Calculated properties

r2SCAN meta-GGA predicts that the recoil ejection of OH from the surface of hydroxylated monoclinic HfO2(-111), with 2.3 terminal OH, 2.3 bridging OH and 2.3 H2O per nm² (whole OH group kicked along the outward surface normal, 1 O–Hf bond to the surface, group's O atom 0.56 Å below the topmost atom, 1.31 nm² cell, 0 K) (remark: not checked against measurements) has a frozen-atom removal energy (to take neutral OH far away with every atom frozen) of 6.04 eV. HSE06 hybrid DFT gives Ga on Hf's site next to W on Hf's site in HfZrO4 (space group Pc) (polar orthorhombic phase, Hf and Zr in alternate (001) planes, charge -2, spin 3/2, about C1 symmetry, nucleus: O with 2 Zr at 2.11 to 2.23 Å, 1 W at 2.19 Å and 1 Hf at 2.26 Å, 2.19 Å from the atom with the most spin) a principal ¹⁷O hyperfine value (smallest in size) of -0.45 MHz, a principal ¹⁷O hyperfine value (middle in size) of -4.77 MHz, a principal ¹⁷O hyperfine value (largest in size) of -5.77 MHz and a core-polarization part of the isotropic ¹⁷O hyperfine coupling of 1.24 MHz. LAK on r2SCAN+rVV10 geometries predicts that F-doped 2H-WSe<sub>2</sub> (P63/mmc) with 2.08% of Se sites substituted (6.7×10²⁰ cm⁻³) (bulk layered crystal, periodic neutral dopants, undoped r2SCAN+rVV10 lattice, site symmetry m, no SOC) (remark: not checked against measurements; another form is close in energy, and other methods may prefer it; one dopant per cell can't show mixed charge states) has a number of free carriers per dopant in the host's bands of 0.00. r2SCAN meta-GGA gives the boron-oxygen pair (B<sub>Ga</sub>–O<sub>As</sub>) in ZB GaAs (charge -1, Cs symmetry, atom: the defect's O, with 1 B and 1 Ga as neighbours) a single-atom (Einstein) wavenumber (stiffest axis, with all other atoms held) of 880 cm-1, a single-atom (Einstein) wavenumber (middle axis, with all other atoms held) of 305 cm-1 and a single-atom (Einstein) wavenumber (softest axis, with all other atoms held) of 245 cm-1. r2SCAN+rVV10 on rescaled r2SCAN geometries predicts that phosphorus trapped by the nitrogen vacancy in TaN (space group P-6m2, no. 187) (P coordinated by 6 Ta and 8 N, vacancy formation energy included, P from PH<sub>3</sub> releasing H<sub>2</sub>, removed N referenced to elemental N) (remark: not checked against measurements) has a solution energy (without zero-point energy) of 3.30 eV and a solution energy (with zero-point energy from r2SCAN) of 3.15 eV. LAK on r2SCAN geometries predicts that an O atom (bonded to 1 In, 1 Ga and 2 Zn; 3.13 Å from the defect) at an O vacancy holding two H (charge +2; as one H on metal and a hydroxyl; the missing O was bonded to 1 In and 2 Ga; nearest metals Ga at 1.8 Å, In at 2.2 Å, Ga at 2.5 Å, Ga at 3.4 Å and Ga at 3.8 Å) in amorphous InGaZnO_x (In/Ga/Zn molar ratio 2/3/1) (remark: such values missed their lab check; a learned potential made the glass; the sign means little, as η is near 1) has a quadrupole coupling C_Q of ¹⁷O of -2.09 MHz. DD-PBE0 on HSE06 geometries predicts that a chromium dopant on a titanium site in anatase (TiO<sub>2</sub>) (charge +2, spin 1, about Cs symmetry, nucleus: O with 2 Ti at 1.92 to 1.94 Å and 1 Cr at 2.06 Å, 2.06 Å from the atom with the most spin) (remark: a lower, rearranged state exists; the ground state is unsure) has an isotropic ¹⁷O hyperfine coupling a of 0.12 MHz, an axial ¹⁷O hyperfine coupling b (A∥ = a + 2b) of -3.27 MHz, a quadrupole coupling eQVzz/h of ¹⁷O of 2.40 MHz and a net spin on the atom (in its Voronoi cell) of 0.027 electrons. rev-vdW-DF2 gives an ordered monolayer of the carboxylic acid C19H38O2 (R-COOH → RCOO* + H*, R = octadecyl, H* on a surface anion) on bare RuO2(110) (5.1 molecules per nm², 2 per cell) (remark: this kind of calculation missed its lab check; r2SCAN+rVV10's magnetism here may be an artefact; not every molecule is bonded to the surface; protons moved, so the layer isn't quite the equation's product; without spin, though the layer may be magnetic) a monolayer thickness (from the uncoated surface's top atom to the molecules', not counting H) of 21.0 Å. r2SCAN+rVV10 gives a Br atom (bonded to Ti, and to Ru of the surface) of intact adsorbed TiBr4 on Ru(0001), with a quarter layer of O in hcp hollows (2×2) (coverage 0.99 per nm²) (remark: partly dissociated, with a bond stretched by over 18%; at best metastable, as a reacted form is lower; a bond of the surface opens) a bond length Br-Ti of 2.56 Å, a bond length Br-Ru (to the surface) of 2.56 Å and a height above the adsorbate-free surface's top heavy atom of 1.4 Å. transition-state theory on rev-vdW-DF2//r2SCAN+rVV10 predicts that the reaction CH3(g) + H* → CH4(g) (abstraction by a radical) at a surface N adatom on H-covered AlN(0001) with a 2×2 N-adatom reconstruction (1.00 nm² supercell) (remark: r2SCAN+rVV10 missed its lab check on barriers; a higher saddle may lie on the way; the barrier may be largely the molecule's release from another site) has a log10 of the rate of crossing the barrier in s⁻¹ (from the gas at 1 Torr, per free site, 1100 °C) of 3.0, a log10 of the rate of crossing the barrier in s⁻¹ (from the gas at 1 Torr, per free site, 1350 °C) of 3.3 and a log10 of the rate of crossing the barrier in s⁻¹ (from the gas at 1 Torr, per free site, 1600 °C) of 3.5. r2SCAN with half a core hole gives an O atom (of a hydroxyl; neighbours In at 2.19 Å (which has 5 O), In at 2.31 Å (6 O), In at 2.47 Å (5 O); H at 0.974 Å; 0.97 Å from the defect) at interstitial H (charge +1; as a hydroxyl; nearest metals In at 2.6 Å, In at 2.7 Å, In at 3.1 Å, In at 3.3 Å and In at 3.4 Å) in amorphous-phase In<sub>2</sub>O<sub>3</sub> (remark: such values missed their lab check; a learned potential made the glass; includes a lasting rearrangement of the glass) a shift of the onset of the O K-edge absorption (relative to the same atom without the defect) of 2.53 eV and a shift of the centroid of the O K-edge absorption (relative to the same atom without the defect) of 1.51 eV. r2SCAN+rVV10 gives the reaction O-H* + ZrCp(NMe2)3 → O-Zr(C5H5)(NMe2)2* + HNMe2 (first ligand exchange) on hydroxylated monoclinic ZrO2(-111), with 2.3 terminal OH, 2.3 bridging OH and 2.3 H2O per nm² (1.33 nm² cell) a Bader charge of the reacting H atom at the transition state of 0.63 e, a Bader charge of the reacting Zr atom at the transition state of 2.31 e and a Bader charge of the reacting N atom at the transition state of -1.24 e. r2SCAN+rVV10 predicts that a neutral Sb atom on Si's site in H-terminated Si(001)-(2×1) under +1.5% biaxial strain (cell area 2.44 nm²) (remark: a state is metallic, and so sensitive to the k-mesh) has a change in the cell's outward dipole (with Sb in the third atomic layer (between the dimer rows), from the slab with Sb in the ninth atomic layer) of 0.37 e Å, a change in the cell's outward dipole (with Sb in the third atomic layer (under a dimer row), from the slab with Sb in the ninth atomic layer) of 0.31 e Å, a change in the cell's outward dipole (with Sb in the fourth atomic layer (between the dimer rows), from the slab with Sb in the ninth atomic layer) of 0.28 e Å, a change in the cell's outward dipole (with Sb in the fourth atomic layer (under a dimer row), from the slab with Sb in the ninth atomic layer) of 0.29 e Å and a change in the cell's outward dipole (with Sb in the sixth atomic layer, from the slab with Sb in the ninth atomic layer) of 0.17 e Å. r2SCAN ΔSCF on r2SCAN+rVV10 geometries gives a surface Si atom (bonded to 3 Co and 3 Si, and to Cl and Mo of the adsorbate; 0.2 Å below the adsorbate-free surface's top heavy atom) beside intact adsorbed MoCl5 on CoSi<sub>2</sub>(111) (bare, Si-Co-Si termination) (adsorption density 0.91 nm⁻²) (remark: its lab check passed, but had no case like this; at best metastable, as a reacted form is lower) a core-level Si 2p3/2 binding energy (from the Fermi level, calibrated to one measured line) of 99.35 eV, a core-level Si 2p3/2 binding-energy shift (relative to the substrate's own line) of -0.04 eV, an initial-state part of the Si 2p3/2 shift (relative to the substrate's own line) of 0.07 eV and a final-state (screening) part of the Si 2p3/2 shift (relative to the substrate's own line) of -0.11 eV. r2SCAN meta-GGA predicts that an O atom (bonded to 2 In and 2 Zn at 1.98 to 2.21 Å) in amorphous indium zinc oxide with an atomic In:Zn ratio of 1:5 (defect-free, melt-quenched sample 5) (remark: such values missed their lab check; a learned potential made the glass) has a quadrupole coupling C_Q of ¹⁷O of 1.83 MHz and a field-gradient asymmetry η of 0.85. HSE06 hybrid DFT gives W on Ga's site with added H near the interface of amorphous Al2O3 on amorphous InGa3Zn2O8 (6.4 Å into the amorphous InGa3Zn2O8 from interface 1) (remark: one site in one model; this method missed its lab check) an isotropic W-183 hyperfine coupling of the atom with the most spin (charge state +3) of -169.3 MHz. r2SCAN+rVV10 predicts that the etch step (*Si)3SiH + OH(g) → (*Si)3Si• + H2O(g) (OH• taking H) on slab of Si(111) whose top-layer atoms are each capped with one H (cell area 1.15 nm²) (remark: its k-points omit Γ, so the gap may be too wide) has a highest occupied level of the slab (before the step, relative to vacuum) of -5.05 eV, a lowest unoccupied level of the slab (before the step, relative to vacuum) of -3.62 eV, a highest occupied level of the slab (after the step, with any gaseous product gone, relative to vacuum) of -5.06 eV and a lowest unoccupied level of the slab (after the step, with any gaseous product gone, relative to vacuum) of -3.96 eV. r2SCAN-D4//ωB97X-D3(BJ) predicts that the acac⁻ loss channel Mg(OH)(acac) + e⁻ → Mg(OH) + acac⁻ for the isolated molecule (acac: acetylacetonato) (remark: not checked against measurements) has a thermochemical threshold energy at 0 K of 2.33 eV. r2SCAN meta-GGA gives a periodically ordered alloy containing 1 Al_Ge per 16 Ge lattice sites in Ge (space group Fd-3m, no. 227) (neutral Ge<sub>15</sub>Al supercell, space group F-43m, uniaxial tension along [111], all other stress components relaxed) a strain energy (at 15% tensile strain) of 171.3 meV/atom, a strain energy (at 17.5% tensile strain) of 221.9 meV/atom, a strain energy (at 18.6% tensile strain) of 244.5 meV/atom, a strain energy (at 20% tensile strain) of 273.4 meV/atom and a strain energy (at 22.5% tensile strain) of 323.1 meV/atom. r2SCAN meta-GGA predicts that O vacancy in the vicinity of the a-SiO<sub>2</sub>/a-Al<sub>2</sub>O<sub>3</sub> interface (0.5 Å into the amorphous Al2O3 from interface 2, total charge 0, reaction: the O vacancy + H2 → 2 H on its cations) (remark: one path at one site in one model; the reactants have a lower arrangement; only H's modes are counted; not checked against measurements) has a zero-point correction to the forward barrier (with hydrogen) of -0.024 eV, a zero-point correction to the forward barrier (with deuterium) of -0.017 eV, a zero-point correction to the reverse barrier (with hydrogen) of -0.029 eV, a zero-point correction to the reverse barrier (with deuterium) of -0.021 eV, a zero-point correction to the reaction energy (with hydrogen) of 0.005 eV and a zero-point correction to the reaction energy (with deuterium) of 0.004 eV. r2SCAN+rVV10 gives wurtzite AlN with As on 8.33% of the anion sites (stress-free, Al48N44As4 cell, lowest unconstrained path found for polarization reversal in 48 formula units) a volume per cation site (at the transition state) of 22.60 Å³, a c/a ratio (at the transition state) of 1.612 and a theoretical band gap (at the transition state) of 3.3 eV. PBEsol ΔSCF on HSE06 geometries predicts that a C atom (bonded to 1 C at 1.57 Å and 3 Si at 1.92 to 1.94 Å; 1.7 Å from the defect's centre; 5.9 Å into the 4H-SiC from the interface at the C face (000-1) of 4H-SiC) at a Si vacancy (charge +1; spin moment 1 μB; 6.4 Å into the 4H-SiC from the interface at the C face (000-1) of 4H-SiC) in a stack of SiO2 on the polar faces of 4H-SiC (remark: atoms' shifts narrowly missed their lab check; one small model of the interface; atoms move off their sites) has an initial-state part of the C 1s shift (relative to the same atom without the defect) of 1.14 eV and a final-state (screening) part of the C 1s shift (relative to the same atom without the defect) of -0.09 eV. HSE06 hybrid DFT predicts that Y on Si's site in Si2CN4 (space group Aea2) (remark: a further charge may be stable; not checked against measurements) has a highest stable charge of 3 e and a lowest stable charge of -1 e. ωB97M-V//ωB97X-D3(BJ) predicts that the bimolecular oxidative-addition reaction between Ru(CH<sub>2</sub>CHCH<sub>2</sub>)<sub>2</sub>(g) and N<sub>2</sub>H<sub>4</sub>(g) producing Ru(CH<sub>2</sub>CHCH<sub>2</sub>)<sub>2</sub>(NH<sub>2</sub>)<sub>2</sub>(g) (remark: this method missed its lab check on activation energies; spin-contaminated) has a transition-state enthalpy at 298 K (relative to the separated reactants, singlet path, step 2 of 2) of 27.2 kJ/mol.